Computed values

Pd incorporated on the Ti sublattice (Pd_Ti) in tetragonal strontium titanate (space group I4/mcm) (charge -2, spin 1, about Ci symmetry, nucleus: Ti with 6 O at 1.80 to 2.02 Å, 3.89 Å from the atom with the most spin, mean of 2 alike) was studied in DD-PBE0 on HSE06 geometries (remark: hardly checked against measurements for such a metal; some of the distortion may be the host's own; the orbital term is left out, and may be large), where its axial ⁴⁷Ti hyperfine coupling b (A∥ = a + 2b) equals -0.66 MHz. Ti incorporated on the Mg sublattice adjacent to Ga incorporated on the Mg sublattice (Ti_Mg–Ga_Mg) in magnesium oxide (charge -1, spin 1, about C2v symmetry, nucleus: Ti with 6 O at 2.16 to 2.28 Å, part of the defect and with the most spin) was studied in HSE06 (remark: transition-metal guests' couplings missed their lab check; the orbital term is left out, and may be large), where its axial ⁴⁷Ti hyperfine coupling b (A∥ = a + 2b) equals -7.24 MHz. Within PBEsol on HSE06 geometries, Ta on Ti's site in rutile TiO2 (space group P42/mnm) (charge 0, spin 1/2, about C2v symmetry, nucleus: Ti with 6 O at 1.86 to 2.03 Å, 2.86 Å from the atom with the most spin, the lower in isotropic coupling's size of 2 such) (remark: hardly checked against measurements for such a metal; the defect's images may have set the spin's place; the orbital term is left out, and may be large) is found to have an axial ⁴⁷Ti hyperfine coupling b (A∥ = a + 2b) of -1.58 MHz. Ti incorporated on the Hf sublattice (Ti_Hf) in hafnium silicate (space group I4_1/amd) (charge -1, spin 1/2, about D2d symmetry, nucleus: Ti with 8 O at 2.12 to 2.27 Å, part of the defect and with the most spin) was studied in DD-PBE0 on HSE06 geometries (remark: transition-metal guests' couplings missed their lab check; the orbital term is left out, and may be large), where its axial ⁴⁷Ti hyperfine coupling b (A∥ = a + 2b) equals 19.0 MHz. Within r2SCAN on HSE06 geometries, interstitial H adjacent to Ti incorporated on the Al sublattice (H_i–Ti_Al) in aluminum nitride (charge -1, spin 1/2, about Cs symmetry, nucleus: Ti with 1 H at 1.73 Å and 4 N at 1.99 to 2.13 Å, part of the defect and with the most spin) (remark: transition-metal guests' couplings missed their lab check; the orbital term is left out, and may be large; in a test radical the isotropic part was over 25% off the all-electron value) is found to have an axial ⁴⁷Ti hyperfine coupling b (A∥ = a + 2b) of -12.6 MHz.